Calculated properties

r²SCAN+U run on RbMoCl6 (Cm) finished: formation energy = -1.3 eV per atom
HSE run on B₂BiF₃O₃ (Cm) finished: formation energy = -2.4 eV per atom
HSE run on BeO₃Si (Aem2) finished: formation energy = -2.9 eV per atom
r²SCAN+rVV10 run on rhombohedral vanadium triiodide (R-3) finished: formation energy = -0.7 eV per atom [experiment: formation enthalpy = -67 kcal/mol (BiI3 type, 298 K)]
GGA-PBE run on PbVZr₆ (Pm-3) finished: formation energy = 0.0 eV per atom
r²SCAN run on Hf₃Os₅Sc₄ (P4/mmm) finished: formation energy = -0.6 eV per atom
r²SCAN+U+rVV10 run on CoPtI6 (R-3) finished: formation energy = -0.1 eV per atom
r²SCAN+rVV10 run on Ag₂CrRb₂S₄ (Ibam) finished: formation energy = -0.8 eV per atom
r²SCAN+U run on rubidium hexafluorostannate (Fm-3m) finished: formation energy = -3.0 eV per atom
r²SCAN run on potassium pyrosulfate (P1) finished: formation energy = -1.8 eV per atom [experiment: K2S2O7 (C2/c): formation enthalpy = -1986.6 kJ/mol (298 K)]
r²SCAN run on BFeMn (Ima2) finished: formation energy = -0.2 eV per atom
r²SCAN run on As4S (C2/c) finished: formation energy = 0.0 eV per atom
GGA-PBE run on Li3ScCu3Al2 (P3m1) finished: formation energy = -0.3 eV per atom
HSEsol run on La3SbSe3 (P213) finished: formation energy = -2.1 eV per atom
PBE0 run on magnesium iodate (P2₁) finished: formation energy = -0.8 eV per atom
GGA-PBE run on CdNi₃O₆ (R3) finished: formation energy = -0.8 eV per atom
r²SCAN run on Ba₂ClRaS₄Sc (I4/mcm) finished: formation energy = -2.4 eV per atom
r²SCAN run on LuHfTaO6 (Cm) finished: formation energy = -3.5 eV per atom
r²SCANh run on Nowotny–Juza CdLiP finished: formation energy = -0.6 eV per atom
GGA-PBEsol run on Co₃NNb₃ (Fd-3m) finished: formation energy = -0.6 eV per atom
r²SCAN+rVV10 run on AgBiK₂ (P6₃/mmc) finished: formation energy = -0.3 eV per atom
r²SCAN run on CdMgSn (F-43m) finished: formation energy = 0.0 eV per atom
r²SCAN+U run on ScWO4 (Pnc2) finished: formation energy = -2.9 eV per atom
r²SCAN+U run on Li₂Mo₂O₅Zn (Cm) finished: formation energy = -2.0 eV per atom
r²SCAN run on CuSeTeY (Pnma) finished: formation energy = -1.3 eV per atom
r²SCAN+rVV10 run on β-TiBr3 (P63/mcm) finished: formation energy = -1.4 eV per atom [experiment: TiBr3 (trigonal, R-3): formation enthalpy = -551.9 kJ/mol, or -1.43 eV/atom (298 K)]
GGA-PBE run on V2FeB7 (R-3m) finished: formation energy = -0.5 eV per atom
GGA-PBE run on Cl₂Cs (R-3m) finished: formation energy = -1.4 eV per atom
r²SCAN run on Ni₉Si₄Th (Ima2) finished: formation energy = -0.5 eV per atom
r²SCAN+U run on Ca₃Co₃Fe₂O₁₂ (Pm) finished: formation energy = -1.8 eV per atom
r²SCAN run on B₁₂C₂Li (Pm) finished: formation energy = -0.1 eV per atom
GGA-PBE run on NiPd3Pt2Si3 (Amm2) finished: formation energy = -0.7 eV per atom